Simulation summary

Calculations on orthorhombic Zr₂IrPt [Amm2, No. 38] with r2SCAN yield a stiffness matrix element C11 of 270 GPa, a stiffness matrix element C12 of 174 GPa, a stiffness matrix element C13 of 167 GPa, a stiffness matrix element C22 of 184 GPa, a stiffness matrix element C23 of 139 GPa and a stiffness matrix element C33 of 280 GPa.
With r²SCAN+rVV10, we obtain for C13H17ClN2O [P-1] a stiffness matrix element C24 of 1.7 GPa, a stiffness matrix element C25 of -0.7 GPa, a stiffness matrix element C26 of -1.5 GPa, a stiffness matrix element C34 of -3.1 GPa, a stiffness matrix element C35 of -0.1 GPa and a stiffness matrix element C36 of -0.7 GPa.
With r2SCAN, we obtain for M'-type ytterbium tantalate a stiffness matrix element C11 of 338 GPa, a stiffness matrix element C12 of 90.0 GPa, a stiffness matrix element C13 of 124 GPa, a stiffness matrix element C22 of 184 GPa, a stiffness matrix element C23 of 94.4 GPa and a stiffness matrix element C33 of 335 GPa.
Calculations on C9H6FeO8 [P-1] with r²SCAN+rVV10 yield a stiffness matrix element C45 of 1.7 GPa, a stiffness matrix element C46 of 2.3 GPa and a stiffness matrix element C56 of -1.0 GPa.
Calculations on cubic Ca₃Rh₄Ga₄ [I-43m, No. 217] with r2SCAN yield a stiffness matrix element C11 of 154 GPa, a stiffness matrix element C12 of 75.3 GPa and a stiffness matrix element C44 of 35.3 GPa.
Calculations on triclinic Ba₄TiN₄ [P-1, No. 2] with r2SCAN yield a stiffness matrix element C44 of 20.3 GPa, a stiffness matrix element C55 of 22.0 GPa, a stiffness matrix element C66 of 20.7 GPa, a stiffness matrix element C14 of -6.0 GPa, a stiffness matrix element C15 of 15.2 GPa and a stiffness matrix element C16 of -9.7 GPa.
Calculations on orthorhombic Na₂Be₂Si₃O₉ [Pnma, No. 62] with r2SCAN yield a stiffness matrix element C44 of 49.1 GPa, a stiffness matrix element C55 of 66.1 GPa and a stiffness matrix element C66 of 28.4 GPa.
Calculations on Fe5Al3B2 [P4/mbm] with r2SCAN yield a stiffness matrix element C11 of 188 GPa, a stiffness matrix element C12 of 164 GPa, a stiffness matrix element C13 of 106 GPa, a stiffness matrix element C33 of 247 GPa, a stiffness matrix element C44 of 132 GPa and a stiffness matrix element C66 of 36.8 GPa.
Calculations on PrNi2As2 [P4/nmm] with r2SCAN yield a stiffness matrix element C11 of 197 GPa, a stiffness matrix element C12 of 85.8 GPa, a stiffness matrix element C13 of 94.8 GPa, a stiffness matrix element C33 of 204 GPa, a stiffness matrix element C44 of 72.3 GPa and a stiffness matrix element C66 of 48.3 GPa.
Calculations on monoclinic NbBrCl₃ [C2/m, No. 12] with r²SCAN+rVV10 yield a stiffness matrix element C44 of 8.5 GPa, a stiffness matrix element C55 of 3.4 GPa, a stiffness matrix element C66 of 6.7 GPa, a stiffness matrix element C15 of -3.3 GPa, a stiffness matrix element C25 of 0.8 GPa and a stiffness matrix element C35 of 1.0 GPa.
Calculations on monoclinic Sc₆Sb₅Se [C2/m, No. 12] with r2SCAN yield a stiffness matrix element C44 of 56.7 GPa, a stiffness matrix element C55 of 56.6 GPa, a stiffness matrix element C66 of 44.8 GPa, a stiffness matrix element C15 of -16.6 GPa, a stiffness matrix element C25 of 17.3 GPa and a stiffness matrix element C35 of 0.5 GPa.
With r2SCAN, we obtain for orthorhombic ScMoB₃ [Cmcm, No. 63] a stiffness matrix element C11 of 425 GPa, a stiffness matrix element C12 of 137 GPa, a stiffness matrix element C13 of 124 GPa, a stiffness matrix element C22 of 577 GPa, a stiffness matrix element C23 of 78.6 GPa and a stiffness matrix element C33 of 577 GPa.
Calculations on monoclinic Na₃SnSi₃O₉F [C2/m, No. 12] with r2SCAN yield a stiffness matrix element C46 of 5.6 GPa.
Calculations on tetragonal CaNi₄Si₄ [I4/m, No. 87] with r2SCAN yield a stiffness matrix element C16 of 16.7 GPa.
With r2SCAN, we obtain for tetragonal La₂CrC₂ [P4₂/mnm, No. 136] a stiffness matrix element C11 of 184 GPa, a stiffness matrix element C12 of 54.7 GPa, a stiffness matrix element C13 of 63.7 GPa, a stiffness matrix element C33 of 150 GPa, a stiffness matrix element C44 of 53.2 GPa and a stiffness matrix element C66 of 82.5 GPa.
With r²SCAN+rVV10, we obtain for rhombohedral Li(O₂)₄ [R-3m, No. 166] a stiffness matrix element C11 of 39.6 GPa, a stiffness matrix element C12 of 14.2 GPa, a stiffness matrix element C13 of 10.5 GPa, a stiffness matrix element C33 of 61.4 GPa, a stiffness matrix element C44 of 12.4 GPa and a stiffness matrix element C14 of 0.5 GPa.